First-principles data

Q: What does DFT (r2SCAN) give for BaCa2Zn in P4mm?
A: The volume is 38.1 Å³ per atom.

Q: What does DFT (r2SCAN) give for hexagonal NdRh3Si2 in No. 191?
A: The volume is 16.3 Å³ per atom.

Q: What does r²SCAN+rVV10 give for NaTl3Pa2S6 in C2/m?
A: The volume is 26.3 Å³ per atom.

Task: estimate the DFT (r2SCAN) result for tetragonal WFeCo2 in No. 123.
Answer: volume 11.6 Å³ per atom

Q: What does DFT (r2SCAN) give for hexagonal Zr4AlC2P in No. 187?
A: The volume is 16.6 Å³ per atom.

Q: What does DFT (r2SCAN) give for tetragonal Ac2Pt3GaSi4 in No. 115?
A: The volume is 19.3 Å³ per atom.

Task: estimate the r²SCAN+rVV10 result for triclinic Rb2LiPS4 in No. 2.
Answer: volume 25.6 Å³ per atom

Task: estimate the DFT (r2SCAN) result for cubic PdPtCuZn in No. 216.
Answer: volume 13.6 Å³ per atom

Q: What does DFT (r2SCAN) give for MgZr2Ni2 in P4/mbm?
A: The volume is 17.1 Å³ per atom.

Task: estimate the r²SCAN+rVV10 result for monoclinic BaCeCl6 in No. 12.
Answer: volume 30.4 Å³ per atom

Q: What does r²SCAN+rVV10 give for tetragonal Rb3Ca2Cl7 in No. 139?
A: The volume is 31.5 Å³ per atom.

Task: estimate the r²SCAN+rVV10 result for FrInBi2 in C2/c.
Answer: volume 40.3 Å³ per atom

Task: estimate the r²SCAN+U result for hexagonal Co3TeO8 in No. 186.
Answer: volume 10.2 Å³ per atom

Q: What does DFT (r2SCAN) give for Fe3Co2 in P4/mmm?
A: The volume is 11.5 Å³ per atom.

Q: What does DFT (r2SCAN) give for triclinic Cs3BiO4 in No. 2?
A: The volume is 24.0 Å³ per atom.

Task: estimate the DFT (r2SCAN) result for rhombohedral Hf2AuC in No. 166.
Answer: volume 16.4 Å³ per atom